- zinc-blende beryllium monosulfide (space group F-43m, cubic), +1.5% biaxial strain in the (001) plane: PET-OMat-S (machine-learned potential) lowest optical phonon at the zone centre (negative if imaginary) 541.1 cm⁻¹
- cubic SnS2 (stannic sulfide) (space group Fd-3m, cubic), -1.2% uniaxial strain along [001]: r2SCAN meta-GGA lowest optical phonon at the zone centre (negative if imaginary) 62.69 cm⁻¹
- cubic GaZnScHf (space group F-43m, cubic): PET-OMAD-S (machine-learned potential) lowest optical phonon at the zone centre (negative if imaginary) 147.5 cm⁻¹
- orthorhombic Zr2Ba2AsP (space group Imma, orthorhombic): DFT (PBEsol) lowest optical phonon at the zone centre (negative if imaginary) 57.51 cm⁻¹
- beta1-AlCu3, +1.5% uniaxial strain along [111]: EAM (force field) lowest optical phonon at the zone centre (negative if imaginary) 196.5 cm⁻¹
- Sc3Y2GaN6 (space group P-6m2): DFT (PBEsol) lowest optical phonon at the zone centre (negative if imaginary) -90.40 cm⁻¹
- rhombohedral PbSnO3 (lead metastannate) (space group R-3, rhombohedral), at 6 GPa: DFT (PBEsol) lowest optical phonon at the zone centre (negative if imaginary) 88.68 cm⁻¹, mean electronic relative permittivity 5.584, long-wavelength refractive index (mean over directions) 2.363, birefringence (extraordinary less ordinary index) 0.001
- cubic Zr3GeO8 (space group P-43m, cubic): HSE06 hybrid DFT lowest optical phonon at the zone centre (negative if imaginary) 144.8 cm⁻¹
- Sc5Pd (space group C2/m): DFT (PBEsol) lowest optical phonon at the zone centre (negative if imaginary) 84.10 cm⁻¹
- cubic Mn4TiSc (space group F-43m, cubic): DFT (PBEsol) lowest optical phonon at the zone centre (negative if imaginary) 171.6 cm⁻¹
- CaCsSCl (space group R3m), on the lattice of CaTlSCl: optPBE-vdW lowest optical phonon at the zone centre (negative if imaginary) 82.35 cm⁻¹
- YPdCu4 (space group R3m), on the lattice of YPdAu4: r2SCAN meta-GGA lowest optical phonon at the zone centre (negative if imaginary) -43.83 cm⁻¹